{"compound": "C15H14O5", "space_group": "P-1, no. 2", "method": "r2SCAN+rVV10", "formation energy from the elements [eV/atom]": -0.27}
{"compound": "Y4GaPTe2", "space_group": "P2/m", "method": "r2SCAN+rVV10", "formation energy from the elements [eV/atom]": -1.48}
{"compound": "SrScPt2Al", "space_group": "I-4m2, no. 119", "method": "r²SCAN", "formation energy from the elements [eV/atom]": -1.09}
{"compound": "HfZr2Al", "space_group": "P4/mmm, no. 123", "method": "r²SCAN", "formation energy from the elements [eV/atom]": -0.21}
{"compound": "FrIn3Cl8", "space_group": "P-3m1, no. 164", "method": "r2SCAN+rVV10", "formation energy from the elements [eV/atom]": -1.44}
{"compound": "EuBiVO5", "space_group": "P-1, no. 2", "method": "r²SCAN", "formation energy from the elements [eV/atom]": -2.52}
{"compound": "GdNiGe3", "space_group": "Cmmm", "method": "r²SCAN", "formation energy from the elements [eV/atom]": -0.60}
{"compound": "CoPd5", "space_group": "R32, no. 155", "method": "r²SCAN", "formation energy from the elements [eV/atom]": 0.02}
{"compound": "Ca8Pt3Au2", "space_group": "Cmmm, no. 65", "method": "r²SCAN", "formation energy from the elements [eV/atom]": -0.78}
{"compound": "SrPd6Cu6", "space_group": "Immm, no. 71", "method": "r²SCAN", "formation energy from the elements [eV/atom]": -0.23}
{"compound": "Ru3RhAl4", "space_group": "I4/mmm", "method": "r²SCAN", "formation energy from the elements [eV/atom]": -0.85}
{"compound": "Ti6MoCo", "space_group": "I4/mmm, no. 139", "method": "r²SCAN", "formation energy from the elements [eV/atom]": -0.07}